compound & space group & theory & result \\
\hline
Ba3ScHf2O9 & P-3m1, #164 & r2SCAN & Curie temperature 72 K; magnon stiffness 612 meV Å²; exchange stiffness constant 1.1 pJ/m \\
Co2RhIrSe8 & P2/m, #10 & r2SCAN & Curie temperature 131 K; magnetic transition temperature (MFA) 183 K; Weiss constant θ 183 K \\
Na2AgMnBr6 & P1 & r2SCAN & Curie temperature 287 K; magnetic transition temperature (MFA) 343 K; Weiss constant θ 343 K; magnon bandwidth W 59 meV; magnon stiffness 491 meV Å²; exchange stiffness constant 2.9 pJ/m \\
La2MgZn2 & Cmmm, #65 & r2SCAN & Curie temperature 91 K; magnetic transition temperature (MFA) 146 K; Weiss constant θ 146 K \\
Sr2HfIrO6 & Fm-3m, #225 & r2SCAN & Curie temperature 213 K; magnetic transition temperature (MFA) 316 K; Weiss constant θ 316 K; magnon bandwidth W 236 meV \\
Ba2IrO6 & P63mc, #186 & r2SCAN & Curie temperature 120 K \\
EuTiSiO5 & C2/c, #15 & r2SCAN+U & Curie temperature 3.2 K; magnetic transition temperature (MFA) 3.7 K; Weiss constant θ 3.7 K; magnon bandwidth W 0.41 meV; magnon stiffness 1.7 meV Å²; exchange stiffness constant 0.05 pJ/m \\
Li2EuGeO4 & I-42m & r2SCAN+U & Curie temperature 1.7 K; magnetic transition temperature (MFA) 2.2 K; Weiss constant θ 2.2 K; magnon bandwidth W 0.37 meV; magnon stiffness 0.62 meV Å²; exchange stiffness constant 0.02 pJ/m \\
Mg6VO8 & Fm-3m & r2SCAN+U & Curie temperature 1.4 K; magnetic transition temperature (MFA) 2.0 K; Weiss constant θ 2.0 K; magnon bandwidth W 2.7 meV; magnon stiffness 4.1 meV Å²; exchange stiffness constant 0.01 pJ/m \\
Sr2PtInO6 & Fm-3m, #225 & r2SCAN & Curie temperature 67 K; magnetic transition temperature (MFA) 123 K; Weiss constant θ 123 K; magnon bandwidth W 112 meV \\
YScRu4 & F-43m, #216 & r2SCAN & Curie temperature 30 K; magnetic transition temperature (MFA) 39 K; Weiss constant θ 39 K; magnon bandwidth W 196 meV; magnon stiffness 901 meV Å²; exchange stiffness constant 2.2 pJ/m \\
Sr2InIrO6 & Fm-3m, #225 & r2SCAN & Curie temperature 105 K \\
RhPt3Cu2 & P4/mmm, #123 & r2SCAN & Curie temperature 299 K \\
Li2V6O13 & C2/m & r2SCAN & Curie temperature 147 K; magnon stiffness 137 meV Å²; exchange stiffness constant 1.4 pJ/m \\
BiGaTi2S6 & P21/m, #11 & r2SCAN & Curie temperature 44 K \\
Ra3EuTa2O9 & P-3m1, #164 & r2SCAN+U & Curie temperature 0.29 K; magnetic transition temperature (MFA) 0.36 K; Weiss constant θ 0.36 K; magnon bandwidth W 0.044 meV \\